When monoclinic Cs₂TeBr₃Cl₃ (space group Cm, no. 8) is calculated with PBEsol (remark: doubtful: it relaxed to a cell whose proportions differ from the given one's by over 8%), the energy of formation is -1.33 eV/atom.

When monoclinic AgBS₂ (space group C2/m, no. 12) is calculated with TM, the density of states within about 0.2 eV of the Fermi level is 0.334 states/eV per atom.

We ran HSE12+SOC on hexagonal barium magnesium selenide (BaMgSe₂) (space group P6₃/mmc, no. 194) (remark: without LO-TO splitting) and found that its top optical phonon is 281 cm-1.

When LaAuAs (space group P63/mmc) (on the lattice of LaPdAs) is calculated with HSE06, the density of states within about 0.2 eV of the Fermi level is 0.705 states/eV per atom.

We ran PBEsol on triclinic Al₂Cu₂S₂TeSe (space group P1, no. 1) and found that its bulk modulus is 76 GPa.

We ran HSE03 on orthorhombic mercury scandium gold silicide (HgScAu₂Si₂) (space group Amm2, no. 38) and found that its volume is 18.4 Å³/atom.

We ran r2SCAN+rVV10 on orthorhombic niobium palladium silicide (Nb₂PdSi₂) (space group Immm, no. 71) (uniaxial strain ∥ [100]: +1.5%) and found that its density of states within about 0.2 eV of the Fermi level is 0.296 states/eV per atom, its energy relative to the unstrained cell is 2.443 meV/atom and its uniaxial stress, positive in tension is 3.518 GPa.

When trigonal cesium barium gallium chloride (CsBaGaCl₆) (space group P312, no. 149) is calculated with r2SCAN, the energy of formation is -2.02 eV/atom.

When Pb2SrS3 (space group Immm) (on the lattice of Ba2SrS3) is calculated with HSE06, the lowest optical phonon at the zone centre (negative if imaginary) is -98.85 cm⁻¹.

When orthorhombic Mn-Ni compound MnNi₅ (space group Cmmm, no. 65) is calculated with OFR2, the net moment is 1.08 μB/atom.

We ran AM05 on Mg2ZnO3 (space group I4/mmm) (+1.6% uniaxial strain along [001]) and found that its energy relative to the unstrained cell is 1.605 meV/atom and its uniaxial stress, positive in tension is 3.236 GPa.

We ran r2SCAN on monoclinic In₂BaTeSe₃ (space group C2, no. 5) ((100) in-plane biaxial strain of -1%) and found that its static permittivity is 11.2.

When monoclinic Pb₄Se₃S (space group Cm, no. 8) (at the lattice parameters of Sn₄Se₃S) is calculated with PBEsol (remark: without LO-TO splitting), the top optical phonon is 270 cm-1.

We ran SevenNet-0 (machine-learned potential) on orthorhombic TlNaSeTe (space group I2₁2₁2₁, no. 24) (remark: doubtful: it relaxed to a cell whose proportions differ from the given one's by over 8%) and found that its energy of formation is -0.49 eV/atom.

We ran N12 on cubic europium iron hydride (Eu₂FeH₆) (space group Fm-3m, no. 225) ((001) in-plane biaxial strain of -0.5%) and found that its volume is 10.1 Å³/atom.

When Sn4SiGe5 (space group Imm2) is calculated with MACE-MPA-0 (machine-learned potential), the volume is 27.4 Å³/atom.